Compound, Space group, System, Method, Result
InAl2N3, Cc, "neutral N vacancy (site 2 of 3), 36-atom cell", r2SCAN, calculated largest gap near E_F 1.797 eV; calculated energy of the lowest unoccupied state relative to the highest occupied state 0.381 eV
CdZn6Se3Te4, "R3m, no. 160", "neutral Te antisite on the Se site (site 1 of 3), 42-atom cell, from the pure elements", r2SCAN, formation enthalpy 0.4 eV